At the r²SCAN level, ordered Ga0.25Al0.75Sb in P3m1 (remark: doubtful) shows an ε∞ (isotropic average) of 11.05 and an isotropically averaged refractive index n(λ → ∞) of 3.324. At the PBEsol level, Mg4ZnCdSe6 in P1 shows an ε∞ (isotropic average) of 5.498 and an isotropically averaged refractive index n(λ → ∞) of 2.345. According to PBEsol, ordered YSc0.5In0.5N2 in Cmmm (biaxial ε∥ = -1.2%, (001) plane) (remark: doubtful) has an ε∞ (isotropic average) of 10.10 and an isotropically averaged refractive index n(λ → ∞) of 3.178. According to PBEsol, chalcopyrite ZnSiP2 in I-42d (at 10 GPa) (remark: doubtful) has an ε∞ (isotropic average) of 10.79 and an isotropically averaged refractive index n(λ → ∞) of 3.285. As measured, ZnSiP2 (I-42d) at ambient pressure has an electronic permittivity of 9.26 (in the basal plane, 300 K, infrared reflectivity) and a refractive index of 3.31 (at 600 nm, in the basal plane, 300 K). At the r2SCAN+D4 level, Ba2Se3 in Cmc2_1 shows an ε∞ (isotropic average) of 7.165 and an isotropically averaged refractive index n(λ → ∞) of 2.677. According to PBEsol, ordered SrTe0.4S0.4Se0.2 in C2/m has an ε∞ (isotropic average) of 5.618 and an isotropically averaged refractive index n(λ → ∞) of 2.370. At the PBEsol level, RbICl2 in P6_3/mmc shows an ε∞ (isotropic average) of 2.572, an isotropically averaged refractive index n(λ → ∞) of 1.604 and a birefringence n∥ − n⊥ relative to the optic axis of 0.446. At the PBEsol level, Na2MgZrSe4 in P2/m (biaxial ε∥ = +1%, (010) plane) (remark: doubtful) shows an ε∞ (isotropic average) of 8.165 and an isotropically averaged refractive index n(λ → ∞) of 2.857. According to SG4, Na2LiTaSSe3 in Cm has an ε∞ (isotropic average) of 2.675 and an isotropically averaged refractive index n(λ → ∞) of 1.635. At the PBEsol level, RbCdIrBr4Cl2 in C2 (biaxial ε∥ = +3.6%, (100) plane) shows an ε∞ (isotropic average) of 3.541 and an isotropically averaged refractive index n(λ → ∞) of 1.882. According to PBEsol, InGa6P7 in R3m (at p = 6 GPa) (remark: doubtful) has an ε∞ (isotropic average) of 10.38 and an isotropically averaged refractive index n(λ → ∞) of 3.221. At the r2SCAN+D3(BJ) level, Ba4MgSe5 in R-3m shows an ε∞ (isotropic average) of 5.144, an isotropically averaged refractive index n(λ → ∞) of 2.268 and a birefringence n∥ − n⊥ relative to the optic axis of 0.004. According to r²SCAN, Y2Na2S2TeSe in Amm2 has an ε∞ (isotropic average) of 6.036 and an isotropically averaged refractive index n(λ → ∞) of 2.457. According to r²SCAN, ordered K0.5Rb1.5PdO2 in Cm has an ε∞ (isotropic average) of 4.192 and an isotropically averaged refractive index n(λ → ∞) of 2.047. At the r²SCAN level, ZnMg3SeTeS2 in Pmm2 shows an ε∞ (isotropic average) of 4.720 and an isotropically averaged refractive index n(λ → ∞) of 2.173. At the r2SCAN+D3(BJ) level, CsVOBrCl3 in P1 (biaxial ε∥ = -1%, (100) plane) (remark: doubtful) shows an ε∞ (isotropic average) of 3.315 and an isotropically averaged refractive index n(λ → ∞) of 1.821.